Computed values

When Fr₂MnI₂Cl₄ (I4/mmm) ((001) biaxial strain, ε∥ = +1%, ε⊥ = 0) is calculated with r²SCAN+rVV10, the maximum spin magnetic moment on a single atom is 3.496 μ_B, the strain energy is 0.917 meV/atom and the average in-plane normal stress (+ tensile, − compressive) is 0.430 GPa.